Relaxed structures from a DFT study of the reaction La-O + NH3 → La-NH2 + H-O of one molecule with one La-O bond in amorphous La2Hf2O7

They can include metastable forms, forms that only their symmetry keeps from distorting, and reference structures, such as a clean host or a free molecule. Many lattices were held, and may come from another functional. Learned potentials proposed many of the starting structures, and made any amorphous part.

A cell of the film with the gas or its products, at a minimum along the reaction's path (3 H, 20 Hf, 20 La, 1 N and 70 O atoms), relaxed in r2SCAN+rVV10:
114
Lattice="11.8788 0.213 0.0345 0.2146 11.7602 0.1071 0.031 0.102 11.602" pbc="T T T"
O 4.072 0.952 0.247
O 8.316 1.924 0.337
O 11.251 2.459 0.256
O 9.143 4.973 0.32
O 6.951 8.007 0.255
O 1.334 4.421 0.693
N 11.982 8.846 0.842
O 4.635 9.84 0.863
O 1.987 6.783 1.015
O 5.17 3.939 1.091
Hf 9.578 3.186 1.275
Hf 3.265 5.143 1.302
H 0.956 8.947 1.305
H 11.217 9.379 1.277
O 1.177 0.618 1.371
O 10.148 10.887 1.446
La 6.978 5.627 1.483
O 4.781 6.9 1.514
Hf 3.057 11.133 1.519
Hf 8.26 0.234 1.732
Hf 0.841 2.666 1.663
Hf 4.668 2.076 1.813
La 11.663 6.459 1.821
O 9.582 7.899 1.872
Hf 5.834 8.564 2.02
O 2.856 3.025 2.138
O 7.377 10.054 2.209
O 11.119 4.128 2.357
O 6.561 1.354 2.46
O 2.007 9.79 2.53
O 9.642 1.574 2.6
O 8.211 3.865 2.604
O 3.856 0.431 2.861
O 3.157 5.718 3.295
O 7.203 7.559 3.255
Hf 8.85 8.978 3.379
O 0.529 2.042 3.589
O 4.792 9.255 3.559
La 11.607 11.609 3.564
O 0.547 6.984 3.728
O 4.903 2.834 3.899
Hf 6.971 2.958 3.924
O 6.28 4.938 3.905
O 10.815 9.399 3.984
O 8.723 11.138 3.955
La 2.678 8.153 4.084
La 5.949 11.151 4.265
Hf 4.325 4.823 4.525
La 2.598 1.692 4.607
La 10.552 3.423 4.589
O 7.027 1.387 5.193
Hf 11.238 7.846 5.23
O 10.334 1.138 5.288
O 8.982 8.045 5.252
O 8.251 3.81 5.381
O 10.736 5.77 5.406
O 1.586 11.397 5.397
La 7.279 6.321 5.546
O 3.036 3.814 5.642
O 4.162 0.259 5.693
O 4.824 6.358 5.655
Hf 8.812 11.876 5.906
O 0.976 8.31 6.132
O 3.655 9.086 6.165
O 7.292 10.623 6.386
Hf 3.052 10.798 6.773
O 10.129 10.639 6.905
O 1.62 1.83 6.961
La 11.639 0.549 7.195
O 10.514 3.44 7.186
La 5.68 1.201 7.313
Hf 8.334 3.386 7.392
Hf 10.866 5.54 7.396
O 10.828 7.624 7.446
Hf 2.457 3.596 7.544
O 8.251 1.343 7.613
O 6.402 3.635 7.63
O 0.92 4.951 7.618
La 4.116 7.365 7.649
La 8.675 8.985 7.606
O 8.784 5.421 7.786
O 6.597 7.39 7.77
O 1.447 10.386 7.983
Hf 0.461 8.675 8.215
O 4.006 2.486 8.322
O 3.583 5.181 8.341
O 4.233 11.292 8.44
O 1.9 7.723 9.162
O 0.642 0.785 9.439
La 11.303 2.914 9.535
O 8.69 3.328 9.536
O 7.422 9.579 9.533
O 6.205 1.218 9.63
O 1.78 3.24 9.588
O 10.918 5.346 9.581
O 10.014 0.723 9.693
La 2.803 1.02 9.75
La 5.161 4.051 9.699
O 8.815 7.426 9.824
Hf 6.69 7.636 9.828
O 4.845 8.399 9.769
O 11.19 9.504 9.799
Hf 8.905 5.427 9.954
La 1.567 5.493 10.024
Hf 8.185 1.315 10.056
O 6.843 5.642 10.364
La 5.747 10.834 10.504
O 3.703 5.573 10.961
O 2.392 10.676 11.241
La 3.153 8.345 11.34
La 11.87 11.549 11.258
H 12.001 8.994 11.411
La 9.073 9.242 11.439
O 7.942 11.435 11.466

A cell of the film with the gas or its products, at a minimum along the reaction's path (3 H, 20 Hf, 20 La, 1 N and 70 O atoms), relaxed in r2SCAN+rVV10:
114
Lattice="11.8788 0.213 0.0345 0.2146 11.7602 0.1071 0.031 0.102 11.602" pbc="T T T"
N 11.66 8.663 0.12
O 4.129 0.969 0.278
O 11.244 2.514 0.29
O 8.291 1.973 0.408
O 9.184 5.028 0.382
O 6.941 7.975 0.359
O 1.327 4.548 0.734
H 0.281 8.739 0.94
O 4.616 9.836 0.885
O 5.17 3.988 1.092
O 1.313 0.758 1.169
Hf 9.588 3.221 1.314
O 2.006 6.961 1.276
Hf 3.24 5.25 1.397
La 6.978 5.652 1.547
O 10.174 10.942 1.508
O 4.781 6.911 1.619
Hf 3.069 11.153 1.555
Hf 0.873 2.726 1.654
La 11.562 6.486 1.744
Hf 8.268 0.275 1.796
Hf 4.668 2.131 1.836
O 9.536 7.89 2.037
Hf 5.804 8.586 2.103
O 2.87 3.119 2.162
O 7.375 10.061 2.246
O 11.137 4.161 2.388
O 6.554 1.382 2.503
O 1.799 9.997 2.563
O 9.627 1.625 2.666
O 8.246 3.909 2.669
O 3.834 0.493 2.885
O 3.182 5.765 3.423
O 7.134 7.641 3.399
O 0.552 1.994 3.534
Hf 8.798 9.009 3.506
O 4.656 9.363 3.528
La 11.605 11.555 3.595
O 0.442 6.928 3.679
O 4.918 2.865 3.921
O 6.313 4.956 3.932
La 2.541 8.175 3.943
Hf 6.989 2.973 3.96
O 8.698 11.169 3.991
O 10.777 9.395 4.058
La 5.946 11.207 4.286
La 2.588 1.714 4.643
La 10.541 3.383 4.582
Hf 4.379 4.832 4.597
O 7.011 1.399 5.237
Hf 11.163 7.758 5.199
O 10.352 1.143 5.319
O 8.983 8.034 5.34
O 10.673 5.703 5.42
O 1.623 11.413 5.446
O 8.247 3.79 5.452
O 4.185 0.284 5.714
O 3.118 3.794 5.719
La 7.353 6.286 5.651
O 4.965 6.255 5.816
O 0.99 8.27 5.987
Hf 8.815 11.893 5.951
O 3.635 9.028 6.18
O 7.313 10.634 6.439
O 10.169 10.639 6.839
Hf 3.115 10.776 6.775
O 1.586 1.879 6.985
La 11.674 0.52 7.207
O 10.527 3.409 7.228
La 5.687 1.217 7.372
Hf 10.887 5.476 7.413
O 10.882 7.56 7.381
Hf 8.352 3.371 7.464
Hf 2.484 3.588 7.596
O 0.959 4.965 7.614
O 8.289 1.332 7.662
O 6.425 3.624 7.75
La 4.214 7.364 7.684
La 8.78 9.028 7.727
O 8.808 5.412 7.842
O 6.68 7.415 7.849
O 1.5 10.349 7.95
Hf 0.59 8.603 7.952
O 4.009 2.487 8.416
O 3.59 5.187 8.437
O 4.244 11.293 8.464
O 1.876 7.716 9.129
O 10.98 9.582 9.267
O 0.637 0.707 9.466
La 11.297 2.848 9.57
O 1.759 3.232 9.642
O 8.735 3.32 9.602
O 10.949 5.313 9.593
O 7.469 9.592 9.64
O 6.231 1.198 9.667
La 2.789 1.005 9.821
La 5.157 4.08 9.791
O 4.89 8.404 9.816
O 10.012 0.677 9.856
O 8.877 7.441 9.934
Hf 6.746 7.66 9.898
Hf 8.943 5.441 10.007
La 1.559 5.483 10.024
Hf 8.192 1.317 10.147
H 11.179 9.146 10.127
O 6.874 5.648 10.408
La 5.754 10.844 10.546
O 3.648 5.715 11.055
H 0.544 8.174 11.078
O 2.425 10.649 11.263
La 3.163 8.343 11.362
La 11.917 11.507 11.381
O 7.922 11.471 11.567
La 9.041 9.258 11.672

A cell of the film with the gas or its products, at a minimum along the reaction's path (3 H, 20 Hf, 20 La, 1 N and 70 O atoms), relaxed in r2SCAN+rVV10:
114
Lattice="11.8788 0.213 0.0345 0.2146 11.7602 0.1071 0.031 0.102 11.602" pbc="T T T"
H 0.326 8.159 0.119
O 4.068 0.957 0.275
O 8.298 1.939 0.349
O 11.224 2.46 0.28
O 9.16 4.993 0.342
O 6.976 8.012 0.264
O 1.325 4.371 0.702
O 1.892 6.745 0.939
N 12.005 9.071 0.865
O 4.666 9.859 0.892
O 5.128 3.948 1.125
Hf 9.557 3.191 1.298
Hf 3.238 5.115 1.298
O 1.17 0.587 1.352
H 11.145 8.85 1.402
La 6.947 5.623 1.47
O 4.744 6.937 1.505
H 0.906 8.97 1.513
O 10.135 10.983 1.457
Hf 3.065 11.13 1.53
Hf 8.232 0.248 1.738
Hf 0.829 2.617 1.67
Hf 4.653 2.075 1.849
O 9.692 7.972 1.85
La 11.662 6.356 1.87
Hf 5.855 8.572 2.023
O 2.833 3.007 2.172
O 7.385 10.066 2.229
O 11.119 4.112 2.393
O 6.54 1.364 2.479
O 8.162 3.896 2.586
O 2.084 9.748 2.555
O 9.571 1.622 2.663
O 3.844 0.426 2.888
O 7.259 7.537 3.207
O 3.136 5.717 3.273
Hf 8.868 8.991 3.381
La 11.527 11.615 3.544
O 0.506 1.984 3.583
O 4.851 9.22 3.606
O 0.552 6.978 3.721
O 4.899 2.839 3.921
Hf 6.969 2.966 3.934
O 6.269 4.947 3.93
O 10.829 9.397 3.995
O 8.742 11.13 3.975
La 2.718 8.136 4.123
La 5.942 11.152 4.29
Hf 4.308 4.827 4.517
La 2.57 1.684 4.639
La 10.567 3.392 4.637
O 7.017 1.391 5.203
Hf 11.246 7.835 5.234
O 8.983 8.047 5.243
O 10.324 1.129 5.307
O 8.253 3.814 5.388
O 10.742 5.761 5.406
La 7.268 6.334 5.546
O 1.605 11.397 5.463
O 3.034 3.827 5.646
O 4.788 6.378 5.64
O 4.147 0.257 5.721
Hf 8.796 11.88 5.928
O 0.984 8.289 6.143
O 3.676 9.071 6.188
O 7.276 10.627 6.4
Hf 3.063 10.771 6.809
O 1.455 1.956 6.893
O 10.112 10.635 6.895
La 11.647 0.511 7.198
O 10.488 3.452 7.204
La 5.662 1.212 7.322
Hf 8.318 3.399 7.404
Hf 10.855 5.536 7.404
O 10.814 7.615 7.431
Hf 2.416 3.618 7.538
O 8.232 1.354 7.632
O 6.38 3.646 7.629
O 0.92 5.015 7.621
La 8.692 8.982 7.624
La 4.117 7.35 7.674
O 8.767 5.431 7.8
O 6.586 7.383 7.783
O 1.455 10.349 8.011
Hf 0.448 8.651 8.225
O 3.954 2.478 8.294
O 3.575 5.182 8.352
O 4.223 11.304 8.472
O 1.875 7.724 9.223
O 0.651 0.763 9.425
La 11.284 2.876 9.547
O 8.67 3.334 9.548
O 7.418 9.587 9.538
O 6.177 1.249 9.643
O 1.749 3.239 9.581
O 10.913 5.329 9.586
O 9.99 0.712 9.717
La 5.151 4.047 9.683
O 11.078 9.504 9.702
La 2.796 1.045 9.797
O 8.815 7.426 9.833
Hf 6.697 7.641 9.844
O 4.846 8.397 9.79
Hf 8.907 5.429 9.972
La 1.546 5.491 10.039
Hf 8.165 1.325 10.066
O 6.836 5.641 10.383
La 5.726 10.84 10.502
O 3.695 5.55 10.969
O 2.442 10.669 11.243
La 11.872 11.457 11.239
La 3.171 8.344 11.376
La 9.1 9.3 11.4
O 7.908 11.449 11.474

A cell of the film with the gas or its products, at a minimum along the reaction's path (3 H, 20 Hf, 20 La, 1 N and 70 O atoms), relaxed in r2SCAN+rVV10:
114
Lattice="11.8788 0.213 0.0345 0.2146 11.7602 0.1071 0.031 0.102 11.602" pbc="T T T"
O 11.248 2.575 0.248
O 4.117 0.931 0.272
O 7.039 8.047 0.312
N 11.734 8.644 0.287
O 8.289 1.962 0.381
O 9.178 5.035 0.372
O 1.363 4.511 0.73
O 4.603 9.809 0.893
H 0.585 8.636 0.953
O 5.165 3.95 1.065
O 1.258 0.702 1.154
Hf 9.591 3.21 1.292
O 2.073 6.907 1.297
Hf 3.3 5.197 1.369
La 6.972 5.619 1.509
O 10.171 10.931 1.472
Hf 3.041 11.14 1.528
Hf 0.873 2.677 1.628
O 4.862 6.866 1.558
Hf 8.265 0.255 1.751
Hf 4.67 2.093 1.828
La 11.74 6.386 1.756
O 9.68 8.085 2.015
H 10.468 8.67 2.011
O 2.869 3.067 2.138
Hf 5.851 8.579 2.051
O 7.303 10.126 2.319
O 11.154 4.137 2.383
O 6.559 1.38 2.487
O 9.649 1.604 2.616
O 1.843 9.959 2.584
O 8.247 3.889 2.652
O 3.821 0.458 2.874
O 7.273 7.6 3.259
O 3.21 5.737 3.388
O 0.545 1.961 3.512
La 11.589 11.59 3.527
Hf 8.738 9.101 3.588
O 4.744 9.259 3.557
O 0.47 6.967 3.694
O 4.912 2.858 3.898
Hf 6.983 2.969 3.945
O 6.317 4.952 3.937
La 2.581 8.182 4
O 10.746 9.394 4.002
O 8.726 11.196 3.981
La 5.909 11.201 4.275
La 2.576 1.704 4.64
La 10.548 3.389 4.584
Hf 4.382 4.826 4.595
O 6.988 1.408 5.232
Hf 11.178 7.802 5.214
O 10.331 1.159 5.292
O 8.251 3.788 5.43
O 10.674 5.734 5.403
O 8.947 8.076 5.351
O 1.619 11.413 5.461
O 4.15 0.278 5.727
O 3.113 3.789 5.703
La 7.338 6.279 5.667
O 4.945 6.282 5.794
Hf 8.799 11.916 5.942
O 0.929 8.329 6.046
O 3.636 9.028 6.164
O 7.304 10.618 6.362
O 10.147 10.646 6.789
Hf 3.086 10.754 6.793
O 1.486 1.943 6.924
La 11.668 0.495 7.17
O 10.498 3.421 7.204
La 5.66 1.205 7.364
Hf 8.336 3.367 7.438
Hf 10.866 5.489 7.399
O 10.834 7.561 7.39
Hf 2.447 3.595 7.571
O 0.938 4.984 7.603
O 8.261 1.324 7.66
O 6.403 3.629 7.707
La 4.178 7.37 7.686
La 8.784 9.036 7.7
O 8.777 5.404 7.817
O 6.643 7.395 7.839
O 1.489 10.342 7.981
Hf 0.457 8.646 8.107
O 3.975 2.479 8.375
O 3.568 5.192 8.408
O 4.233 11.286 8.47
O 1.831 7.725 9.196
O 0.643 0.7 9.431
O 10.946 9.573 9.384
La 11.291 2.822 9.536
O 1.747 3.228 9.618
O 8.708 3.317 9.579
O 10.928 5.295 9.575
O 7.457 9.604 9.571
O 6.205 1.2 9.665
La 5.144 4.084 9.741
O 9.993 0.668 9.819
La 2.784 1.012 9.823
O 4.882 8.402 9.821
O 8.855 7.415 9.857
Hf 6.74 7.658 9.888
Hf 8.93 5.42 9.99
La 1.536 5.483 10.007
Hf 8.176 1.315 10.116
O 6.859 5.649 10.411
La 5.748 10.826 10.554
O 3.646 5.687 11.021
H 0.349 8.334 10.962
O 2.431 10.626 11.233
La 11.906 11.334 11.222
La 3.141 8.315 11.349
La 9.202 9.308 11.363
O 7.93 11.444 11.529

A cell of the film with the gas or its products, at a minimum along the reaction's path (3 H, 20 Hf, 20 La, 1 N and 70 O atoms), relaxed in r2SCAN+rVV10:
114
Lattice="11.8573 -0.4144 -0.0986 -0.4156 11.5964 -0.2173 -0.1021 -0.2218 11.5082" pbc="T T T"
O 10.534 3.62 -0.129
Hf 10.341 7.208 -0.117
O 11.202 9.057 -0.045
O 5.075 4.338 0.156
O 6.859 8.646 0.317
O 4.021 1.717 0.425
O 7.705 3.48 0.498
O 1.805 11.253 0.568
La 0.896 4.439 0.658
La 8.552 10.641 0.844
O 10.431 0.968 0.864
La 1.706 8.962 0.997
O 4.274 9.575 1.018
La 6.972 5.548 1.218
O 2.984 5.27 1.543
O 4.97 6.902 1.498
Hf 4.132 3.388 1.719
O 9.546 7.442 1.702
La 0.513 0.715 2.03
La 9.287 2.643 2.079
Hf 5.827 8.729 2.086
La 4.325 0.067 2.297
H 9.078 6.178 2.443
O 10.395 10.381 2.366
O 5.429 2.137 2.539
O 2.376 2.677 2.516
O 8.389 0.5 2.824
O 11.612 3.55 2.758
O 7.817 9.206 2.835
O 8.747 5.34 2.904
O 2.656 7.926 2.969
O 5.107 4.658 3.134
O 5.598 10.453 3.135
O -0.056 8.38 3.152
O 1.828 10.72 3.205
Hf 3.867 6.313 3.346
Hf 9.81 8.762 3.299
O 5.567 7.571 3.932
La 11.165 5.678 3.953
Hf 1.333 3.362 4.128
O 2.249 5.215 4.127
Hf 7.281 10.96 4.066
N 8.141 3.1 4.257
Hf 1.511 8.961 4.349
O 0.554 1.374 4.398
H 8.282 2.129 4.546
O 4.244 0.611 4.665
La 5.532 2.782 4.755
H 8.883 3.592 4.771
O 9.733 7.389 4.768
O 9.075 10.199 4.978
Hf 2.315 0.422 5.079
La 7.697 6.008 5.292
O 6.99 0.832 5.514
O 2.577 2.492 5.455
O 3.847 6.482 5.488
O 3.206 9.297 5.496
O 0.492 4.53 5.622
O 0.808 7.423 5.618
O 0.657 10.416 5.59
O 6.496 9.608 5.749
O 9.925 5.049 6.042
Hf 4.918 8.199 6.03
O 10.081 2.113 6.257
Hf 2.06 5.878 6.259
La 11.108 0.065 6.352
O 6.696 4.301 6.353
La 5.221 -0.07 6.831
Hf 8.255 9.51 6.834
O 2.77 0.384 7.075
O 4.769 2.482 7.094
Hf 11.138 3.598 7.098
O 5.983 6.875 7.104
La 10.726 7.132 7.095
O 8.434 7.51 7.069
La 7.94 2.404 7.272
O 2.834 4.436 7.412
O 10.299 9.508 7.503
O 8.946 -0.091 7.611
Hf 2.728 2.429 7.583
O 4.504 9.303 7.731
La 2.126 9.67 7.743
O 0.556 2.467 7.854
La 5.09 4.875 7.934
O 2.605 7.133 7.871
O 0.297 5.713 8.033
O 6.469 0.799 8.551
O 9.804 3.642 8.606
O 7.202 9.437 8.652
O 0.485 8.458 9.033
O 6.948 3.854 9.212
La 7.405 7.141 9.217
O 3.373 2.023 9.426
Hf 1.45 6.64 9.435
Hf 7.974 -0.215 9.464
Hf 10.9 9.476 9.513
O 0.756 -0.164 9.616
O 9.715 7.675 9.561
O 3.153 10.731 9.641
O 8.575 1.692 9.927
O 5.302 6.404 10.036
O 9.382 10.736 10.037
La 10.978 1.336 10.072
La 4.867 9.276 10.243
Hf 8.717 3.759 10.321
O 2.316 5.026 10.334
La 5.775 2.018 10.505
Hf 2.479 0.65 10.659
O 2.816 7.615 10.784
O 8.568 5.723 10.956
O 6.788 -0.337 11.097
Hf 3.849 5.888 11.345
O 0.159 6.54 11.339
O 1.041 2.002 11.417

A cell of the film with the gas or its products, at a minimum along the reaction's path (3 H, 20 Hf, 20 La, 1 N and 70 O atoms), relaxed in r2SCAN+rVV10:
114
Lattice="11.8788 0.213 0.0345 0.2146 11.7602 0.1071 0.031 0.102 11.602" pbc="T T T"
O 11.571 3.317 0.117
O 4.065 0.85 0.2
O 0.923 7.21 0.173
O 9.09 4.911 0.256
O 7.915 2.008 0.509
O 4.403 9.742 0.941
Hf 9.672 3.015 1.02
O 5.251 3.804 0.997
O 1.538 4.739 1.114
O 1.1 0.754 1.206
Hf 3.571 5.013 1.338
O 4.94 6.73 1.436
O 10.053 10.667 1.465
Hf 2.927 11.172 1.485
La 7.148 5.493 1.577
Hf 0.913 2.836 1.695
O 9.545 7.855 1.74
Hf 8.247 0.219 1.785
Hf 4.731 1.937 1.788
La 11.549 6.461 1.807
Hf 5.795 8.497 1.974
O 2.977 2.953 2.07
O 9.863 1.445 2.346
O 7.287 9.995 2.3
O 11.047 4.126 2.369
O 6.53 1.204 2.594
O 8.328 3.643 2.633
O 1.792 9.976 2.579
O 3.825 0.365 2.833
O 7.247 7.466 3.106
O 3.241 5.791 3.236
Hf 8.86 8.955 3.291
La 11.634 11.534 3.409
O 0.621 2.103 3.595
O 4.788 9.129 3.55
O 0.601 7.033 3.691
O 6.282 4.893 3.843
O 4.893 2.813 3.862
O 10.795 9.351 3.928
O 8.738 11.138 3.905
Hf 6.972 2.915 3.952
La 2.593 8.304 4.129
La 5.965 11.054 4.29
La 10.475 3.407 4.462
Hf 4.312 4.797 4.505
La 2.665 1.666 4.624
O 10.36 1.095 5.152
O 7.05 1.351 5.224
Hf 11.241 7.822 5.187
O 8.953 8.034 5.192
O 10.754 5.766 5.348
O 8.191 3.83 5.401
O 1.717 11.326 5.388
La 7.272 6.28 5.572
O 4.254 0.242 5.73
O 3.047 3.804 5.686
O 4.88 6.239 5.681
Hf 8.869 11.847 5.843
O 1 8.319 6.069
O 3.752 9.054 6.172
O 7.346 10.578 6.379
O 10.205 10.576 6.794
Hf 3.169 10.758 6.811
La 11.77 0.493 6.968
O 1.808 1.67 7.069
O 10.518 3.431 7.123
Hf 10.893 5.487 7.349
La 5.763 1.111 7.411
Hf 8.359 3.352 7.4
O 10.858 7.599 7.384
O 8.439 1.321 7.51
Hf 2.521 3.551 7.633
La 3.983 7.193 7.622
La 8.734 8.942 7.569
O 6.415 3.496 7.686
O 0.927 4.844 7.658
O 8.769 5.422 7.731
O 6.535 7.327 7.736
O 1.561 10.329 7.995
Hf 0.514 8.617 8.168
H 6.283 9.803 8.286
O 4.031 2.36 8.44
O 3.682 5.024 8.428
O 4.32 11.221 8.502
H 9.164 11.599 8.569
O 1.887 7.526 9.006
O 6.87 9.668 9.056
O 0.275 0.601 9.313
H 10.224 10.69 9.36
La 11.268 2.892 9.517
O 8.674 3.33 9.527
O 10.826 5.413 9.499
N 9.332 11.191 9.495
La 2.582 0.876 9.617
O 1.752 3.119 9.623
O 6.295 1.25 9.727
O 4.618 8.198 9.693
La 5.237 3.874 9.755
O 8.641 7.525 9.767
Hf 6.505 7.595 9.773
O 11.326 9.432 9.783
Hf 8.846 5.458 9.896
La 1.366 5.422 10.217
Hf 8.228 1.238 10.285
O 6.78 5.666 10.375
La 5.667 10.889 10.758
O 10.123 1.512 11.111
O 3.521 5.681 11.067
La 2.903 8.309 11.23
O 2.284 10.671 11.199
La 11.794 11.354 11.279
La 9.064 9.269 11.419
O 6.789 8.572 11.602
O 7.799 11.414 11.655

A cell of the film with the gas or its products, at a minimum along the reaction's path (3 H, 20 Hf, 20 La, 1 N and 70 O atoms), relaxed in r2SCAN+rVV10:
114
Lattice="11.8573 -0.4144 -0.0986 -0.4156 11.5964 -0.2173 -0.1021 -0.2218 11.5082" pbc="T T T"
H 6.215 7.751 -0.19
O 10.461 3.652 -0.096
Hf 4 6.132 -0.131
Hf 10.258 7.22 -0.108
O 11.469 8.947 -0.072
O 1.057 2.218 -0.028
H 6.649 9.403 -0.021
O 5.063 4.368 0.095
H 7.781 8.306 0.24
O 4.042 1.744 0.383
N 6.75 8.435 0.387
La 0.878 4.494 0.599
O 1.83 11.271 0.608
O 7.753 3.588 0.697
La 8.599 10.864 0.836
O 10.426 1.062 0.944
La 1.69 8.922 0.997
O 4.302 9.595 1.06
O 2.985 5.263 1.555
La 7.224 5.587 1.576
O 4.971 6.91 1.578
Hf 4.175 3.391 1.681
O 9.425 7.22 1.789
La 0.51 0.716 2.046
La 9.324 2.708 2.191
La 4.274 0.113 2.283
Hf 5.674 8.778 2.327
O 10.361 10.348 2.311
O 2.433 2.667 2.569
O 5.368 2.155 2.669
O 11.626 3.593 2.715
O 7.7 9.307 2.742
O 8.357 0.676 2.916
O 2.637 7.916 3.016
O -0.143 8.373 3.118
O 5.11 4.674 3.176
Hf 9.691 8.708 3.181
O 1.744 10.737 3.216
O 8.626 4.859 3.286
O 5.493 10.536 3.275
Hf 3.824 6.276 3.368
La 10.919 5.68 3.87
O 5.495 7.607 4.022
Hf 1.283 3.396 4.111
Hf 7.209 11.122 4.108
O 2.278 5.16 4.176
Hf 1.423 8.953 4.318
O 0.488 1.413 4.406
O 4.126 0.606 4.697
O 9.603 7.433 4.709
La 5.075 2.827 4.871
O 8.963 10.29 4.956
Hf 2.198 0.421 5.089
La 7.665 5.989 5.343
O 6.857 1.013 5.497
O 2.553 2.518 5.47
O 3.798 6.472 5.533
O 3.123 9.314 5.477
O 0.374 4.541 5.578
O 0.759 7.422 5.557
O 0.563 10.414 5.601
O 6.386 9.691 5.754
Hf 4.823 8.207 6.036
O 9.944 2.201 6.137
O 6.613 4.145 6.17
O 9.799 5.117 6.173
Hf 1.954 5.888 6.272
La 10.979 0.135 6.354
La 5.122 -0.096 6.805
Hf 8.172 9.555 6.805
La 10.734 7.215 7.04
O 8.405 7.574 7.015
O 2.654 0.435 7.086
Hf 10.997 3.666 7.088
O 5.974 6.884 7.065
La 7.854 2.381 7.28
O 4.682 2.487 7.398
O 2.81 4.444 7.374
O 8.838 -0.018 7.611
Hf 2.562 2.467 7.613
O 10.178 9.55 7.563
O 4.405 9.333 7.7
La 1.945 9.733 7.684
O 0.418 2.469 7.805
La 5.011 5.03 7.918
O 2.573 7.147 7.87
O 0.317 5.709 7.973
O 6.338 0.667 8.591
O 7.15 9.426 8.592
O 9.761 3.455 8.687
O 0.497 8.54 8.985
O 6.894 3.954 9.151
La 7.624 7.156 9.176
O 10.052 7.165 9.305
Hf 7.891 -0.24 9.506
O 3.038 2.115 9.501
Hf 1.375 6.696 9.454
O 3.083 10.853 9.524
O 0.214 11.373 9.521
Hf 10.685 9.375 9.619
La 4.618 9.278 10.028
O 9.382 10.952 9.991
La 10.898 1.406 10.054
O 8.33 1.684 10.079
La 5.37 2.18 10.099
O 5.306 6.602 10.05
O 2.362 5.095 10.313
Hf 8.587 3.737 10.41
Hf 2.304 0.611 10.684
O 2.804 7.657 10.774
O 8.93 8.598 10.881
O 6.407 10.814 10.922
O 8.469 5.724 11.012
O 0.165 6.521 11.338

A cell of the film with the gas or its products, at a minimum along the reaction's path (3 H, 20 Hf, 20 La, 1 N and 70 O atoms), relaxed in r2SCAN+rVV10:
114
Lattice="11.8573 -0.4144 -0.0986 -0.4156 11.5964 -0.2173 -0.1021 -0.2218 11.5082" pbc="T T T"
H 6.222 7.702 -0.161
O 10.455 3.641 -0.082
Hf 3.977 6.082 -0.139
Hf 10.254 7.23 -0.101
O 11.455 8.963 -0.063
H 6.485 10.188 -0.136
O 1.08 2.215 -0.026
O 5.057 4.346 0.092
H 7.694 8.462 0.139
O 4.054 1.728 0.384
N 6.683 8.462 0.356
La 0.866 4.488 0.616
O 1.809 11.276 0.626
O 7.745 3.625 0.696
La 8.71 10.806 0.86
O 10.455 1.051 0.951
La 1.685 8.926 1.006
O 4.23 9.597 1.042
O 2.975 5.221 1.558
La 7.245 5.655 1.562
O 4.919 6.902 1.551
Hf 4.186 3.375 1.689
O 9.437 7.231 1.796
La 0.541 0.751 2.07
La 9.302 2.704 2.171
Hf 5.672 8.774 2.234
La 4.266 0.109 2.286
O 10.407 10.345 2.363
O 2.457 2.632 2.601
O 5.389 2.143 2.671
O 11.632 3.559 2.731
O 7.731 9.304 2.743
O 8.391 0.658 2.902
O 2.61 7.895 3.016
O -0.147 8.354 3.136
O 5.105 4.667 3.178
Hf 9.698 8.702 3.214
O 5.524 10.538 3.202
O 1.748 10.729 3.227
O 8.643 4.873 3.28
Hf 3.825 6.272 3.357
La 10.917 5.66 3.873
O 5.497 7.607 3.976
Hf 1.298 3.389 4.131
Hf 7.215 11.107 4.083
O 2.281 5.153 4.184
Hf 1.42 8.944 4.322
O 0.506 1.406 4.443
O 4.15 0.585 4.71
O 9.604 7.42 4.732
La 5.082 2.812 4.866
O 8.965 10.28 4.972
Hf 2.22 0.405 5.103
La 7.663 5.991 5.335
O 6.873 0.999 5.497
O 2.576 2.505 5.48
O 3.791 6.483 5.528
O 3.127 9.323 5.467
O 0.379 4.536 5.588
O 0.762 7.424 5.58
O 0.566 10.412 5.613
O 6.392 9.695 5.739
Hf 4.832 8.213 5.991
O 9.948 2.189 6.137
O 6.623 4.14 6.15
O 9.789 5.094 6.186
La 10.993 0.125 6.342
Hf 1.957 5.887 6.28
La 5.141 -0.103 6.825
Hf 8.168 9.543 6.807
O 5.975 6.894 7.032
La 10.722 7.195 7.049
O 8.392 7.574 7.037
O 2.68 0.421 7.099
Hf 11.002 3.648 7.093
La 7.855 2.403 7.258
O 4.699 2.487 7.408
O 2.813 4.439 7.377
O 8.834 -0.012 7.63
Hf 2.577 2.46 7.616
O 10.168 9.547 7.561
O 4.412 9.31 7.684
La 1.947 9.717 7.681
O 0.431 2.458 7.801
La 5.017 5.045 7.898
O 2.565 7.133 7.896
O 0.307 5.694 7.978
O 6.339 0.662 8.628
O 7.146 9.451 8.614
O 9.773 3.414 8.698
O 0.491 8.533 8.991
O 6.916 3.954 9.136
La 7.617 7.177 9.216
O 10.055 7.142 9.304
Hf 7.937 -0.218 9.469
O 3.051 2.079 9.499
Hf 1.345 6.676 9.464
O 0.222 11.369 9.511
Hf 10.697 9.371 9.609
O 3.068 10.771 9.564
O 5.241 6.527 9.983
La 4.569 9.106 10.01
O 9.399 10.96 9.992
La 10.924 1.409 10.066
O 8.32 1.674 10.128
La 5.369 2.201 10.096
O 2.313 5.064 10.325
Hf 8.588 3.738 10.413
Hf 2.32 0.579 10.684
O 2.784 7.618 10.782
O 8.943 8.609 10.836
O 8.483 5.725 11.009
O 6.386 10.891 10.997
O 0.151 6.524 11.354
